At the DFT-r2SCAN level, dititanium carbide (space group P42/mnm) shows a calculated bandgap of 0.0 eV.